An ordered monolayer of the sulfonic acid C6H6O3S (R-SO3H → RSO3* + H*, R = phenyl, H* on a surface anion) on bare RuO2(110) was studied in rev-vdW-DF2 (remark: not checked against measurements; r2SCAN+rVV10's magnetism here may be an artefact; a small difference, which magnifies errors; at one density or more, without spin, though the layer may be magnetic), where its energy change per molecule added on taking the packing density from 2.55 to 3.40 per nm² (negative if energy is released) equals -1.3 eV. An ordered monolayer of the carboxylic acid C12H24O3 (R-COOH → RCOO* + H*, R = 11-hydroxyundecyl, H* on a surface anion) on bare (10-10)-oriented AlN surface was studied in r2SCAN+rVV10 on rev-vdW-DF2 geometries (remark: not checked against measurements; a small difference, which magnifies errors), where its energy change per molecule added on taking the packing density from 2.59 to 3.24 per nm² (negative if energy is released) equals -5.8 eV and its energy change per molecule added on taking the packing density from 3.24 to 4.32 per nm² (negative if energy is released) equals -3.8 eV. An ordered monolayer of the thiol C4H10S (R-SH → RS* + ½ H2, R = butyl) on pristine (0001) facet of Ti was studied in r2SCAN+rVV10 on rev-vdW-DF2 geometries (remark: not checked against measurements; r2SCAN+rVV10's magnetism here may be an artefact; a small difference, which magnifies errors; at one density or more, without spin, though the layer may be magnetic), where its energy change per molecule added on taking the packing density from 3.85 to 4.49 per nm² (negative if energy is released) equals -2.0 eV and its energy change per molecule added on taking the packing density from 4.49 to 5.39 per nm² (negative if energy is released) equals -3.5 eV. An ordered monolayer of the phosphonic acid C7H9O3P (R-PO(OH)2 → RPO3H* + ½ H2, R = benzyl) on pristine (0001) facet of Ru was studied in optB88-vdW on rev-vdW-DF2 geometries (remark: not checked against measurements; a small difference, which magnifies errors), where its energy change per molecule added on taking the packing density from 3.17 to 3.97 per nm² (negative if energy is released) equals -2.9 eV and its energy change per molecule added on taking the packing density from 3.97 to 4.54 per nm² (negative if energy is released) equals -1.0 eV. Within optB88-vdW on rev-vdW-DF2 geometries, an ordered monolayer of the thiol C4H10S (R-SH → RS* + ½ H2, R = butyl) on bare β-Mo2N(001) (remark: not checked against measurements; r2SCAN+rVV10's magnetism here may be an artefact; the uncoated surface has a lower, rebuilt form; a small difference, which magnifies errors) is found to have an energy change per molecule added on taking the packing density from 3.69 to 5.54 per nm² (negative if energy is released) of -2.1 eV. Within r2SCAN+rVV10 on rev-vdW-DF2 geometries, an ordered monolayer of the sulfonic acid C10H5F17O3S (R-SO3H → RSO3* + H*, R = 1H,1H,2H,2H-perfluorodecyl, H* on a surface anion) on bare monoclinic ZrO2(-111) (remark: not checked against measurements; a small difference, which magnifies errors) is found to have an energy change per molecule added on taking the packing density from 2.25 to 3.38 per nm² (negative if energy is released) of -3.2 eV. An ordered monolayer of the aminosilane C10H12F5NSi (O-H* + R-SiMe2(NMe2) → O-SiMe2R* + HNMe2, R = pentafluorophenyl) on (0001) plane of low quartz (α-SiO<sub>2</sub>) with a silanol number of 9.7 OH/nm² (all geminal) was studied in rev-vdW-DF2 (remark: not checked against measurements; a small difference, which magnifies errors; at one density or more, includes a rearrangement of the surface), where its energy change per molecule added on taking the packing density from 2.44 to 3.25 per nm² (negative if energy is released) equals 1.1 eV. An ordered monolayer of the amine C4H11N (R-NH2 → RNH2*, R = butyl) on bare (100)-oriented ZrN surface was studied in r2SCAN+rVV10 on rev-vdW-DF2 geometries (remark: not checked against measurements; a small difference, which magnifies errors), where its energy change per molecule added on taking the packing density from 3.18 to 3.82 per nm² (negative if energy is released) equals -0.8 eV and its energy change per molecule added on taking the packing density from 3.82 to 4.77 per nm² (negative if energy is released) equals -1.0 eV. Within BEEF-vdW on rev-vdW-DF2 geometries, an ordered monolayer of the amine C6H7N (R-NH2 → RNH2*, R = phenyl) on pristine (110) surface of rutile TiO<sub>2</sub> (remark: not checked against measurements; sensitive to the slab's thickness; a small difference, which magnifies errors) is found to have an energy change per molecule added on taking the packing density from 2.61 to 3.49 per nm² (negative if energy is released) of -0.5 eV. Within BEEF-vdW on rev-vdW-DF2 geometries, an ordered monolayer of the sulfonic acid C18H38O3S (R-SO3H → RSO3* + ½ H2, R = octadecyl) on bare (110)-oriented RuAl surface (remark: not checked against measurements; r2SCAN+rVV10's magnetism here may be an artefact; a small difference, which magnifies errors) is found to have an energy change per molecule added on taking the packing density from 3.19 to 3.99 per nm² (negative if energy is released) of -1.8 eV. Within BEEF-vdW on rev-vdW-DF2 geometries, an ordered monolayer of the carboxylic acid C12H24O3 (R-COOH → RCOO* + ½ H2, R = 11-hydroxyundecyl) on pristine (111) facet of Ir (remark: not checked against measurements; a thicker slab probably binds a little more strongly; a small difference, which magnifies errors) is found to have an energy change per molecule added on taking the packing density from 3.93 to 4.49 per nm² (negative if energy is released) of -1.2 eV and an energy change per molecule added on taking the packing density from 4.49 to 5.24 per nm² (negative if energy is released) of -0.1 eV. An ordered monolayer of the phosphonic acid C12H11O3P (R-PO(OH)2 → RPO3H* + ½ H2, R = biphenyl-4-yl) on pristine (111) facet of Al was studied in rev-vdW-DF2 (remark: not checked against measurements; a thicker slab binds a little more weakly; a small difference, which magnifies errors; at one density or more, a proton has passed between the heads, so the equation gives their average form), where its energy change per molecule added on taking the packing density from 3.63 to 4.15 per nm² (negative if energy is released) equals -2.6 eV and its energy change per molecule added on taking the packing density from 4.15 to 4.84 per nm² (negative if energy is released) equals -2.3 eV. An ordered monolayer of the carboxylic acid C12H25NO2 (R-COOH → RCOO* + ½ H2, R = 11-aminoundecyl) on pristine (100) facet of Cu was studied in rev-vdW-DF2 (remark: not checked against measurements; a small difference, which magnifies errors), where its energy change per molecule added on taking the packing density from 3.94 to 4.51 per nm² (negative if energy is released) equals -1.9 eV and its energy change per molecule added on taking the packing density from 4.51 to 5.26 per nm² (negative if energy is released) equals -2.1 eV. Within rev-vdW-DF2, an ordered monolayer of the phosphonic acid C11H23O3P (R-PO(OH)2 → RPO3H* + ½ H2, R = undec-10-enyl) on bare TiN(100) (remark: not checked against measurements; a small difference, which magnifies errors) is found to have an energy change per molecule added on taking the packing density from 3.20 to 3.74 per nm² (negative if energy is released) of -4.5 eV and an energy change per molecule added on taking the packing density from 3.74 to 4.48 per nm² (negative if energy is released) of -3.4 eV. An ordered monolayer of the phosphonic acid C4H11O3P (R-PO(OH)2 → RPO3H* + H*, R = butyl, H* on a surface anion) on pristine (110) surface of rutile SnO<sub>2</sub> was studied in optB88-vdW on rev-vdW-DF2 geometries (remark: not checked against measurements; sensitive to the slab's thickness; a small difference, which magnifies errors; at one density or more, not every molecule is bonded to the surface; at one density or more, protons moved, so the layer isn't quite the equation's product; at one density or more, a proton has passed between the heads, so the equation gives their average form), where its energy change per molecule added on taking the packing density from 3.11 to 4.66 per nm² (negative if energy is released) equals -1.7 eV. An ordered monolayer of the carboxylic acid C19H38O2 (R-COOH → RCOO* + H*, R = octadecyl, H* on a surface anion) on bare α-Al2O3(1-102) was studied in r2SCAN+rVV10 on rev-vdW-DF2 geometries (remark: not checked against measurements; a small difference, which magnifies errors), where its energy change per molecule added on taking the packing density from 2.74 to 4.11 per nm² (negative if energy is released) equals -5.3 eV.